Calculated properties

InAu$_{3}$ [Pm$\bar{3}$m, No. 221] | DFT (r2SCAN) | density of states within about 0.2 eV of the Fermi level: 0.290 states/eV per atom | mean Fermi velocity: 13.07 10⁵ m/s | Drude plasma energy (mean over directions): 8.512 eV | resistivity times mean free path, ρλ (mean over directions): 8.952 10⁻¹⁶ Ω m²
VNbTa$_{3}$N$_{5}$ [P3m1, No. 156] | DFT (r2SCAN) | density of states within about 0.2 eV of the Fermi level: 0.050 states/eV per atom
YCaSeS [R3m, No. 160] | r2SCAN+SOC | density of states within about 0.2 eV of the Fermi level: 0.349 states/eV per atom | mean Fermi velocity: 6.266 10⁵ m/s
ZrY$_{2}$As$_{3}$ [I4/mmm, No. 139] | BEEF-vdW | density of states within about 0.2 eV of the Fermi level: 0.308 states/eV per atom
TaRuIrAl [Pmmm] | DFT (r2SCAN) | density of states within about 0.2 eV of the Fermi level: 0.441 states/eV per atom | mean Fermi velocity: 5.122 10⁵ m/s | shear modulus (Hill average): 109.1 GPa | Young's modulus (Hill average): 287.1 GPa | Poisson's ratio (Hill average): 0.315 | longitudinal speed of sound in a polycrystal: 5.366 km/s
Co$_{5}$Cu [P$\bar{6}$2m, No. 189] | optB88-vdW | density of states within about 0.2 eV of the Fermi level: 0.755 states/eV per atom | spin polarisation near the Fermi level: -60.94 % | largest spin moment on one atom: 1.569 μB
dimolybdenum carbide (Mo$_{2}$C) [R$\bar{3}$m, No. 166] | hybrid DFT (HSE06) | density of states within about 0.2 eV of the Fermi level: 0.381 states/eV per atom | mean Fermi velocity: 7.063 10⁵ m/s
In$_{2}$AgNiPd [P3m1, No. 156], under 12 GPa pressure | DFT (LDA) | density of states within about 0.2 eV of the Fermi level: 0.479 states/eV per atom